formula	space group	theory	remark	E$_{form}$ [eV per atom]
LaYGa$_2$O$_6$	I$\bar{4}$2m	SevenNet-l3i5 (machine-learned potential)	-	-2.63
Co$_5$SbAs	Fd$\bar{3}$m	DFT (PBE)	-	0.11
HfZrSi2O8	Pmmm	DFT (PBE)	-	-2.70
Ca6SiGeO2	Imm2	r2SCAN meta-GGA	doubtful: it includes the strain energy of another functional's geometry	-1.67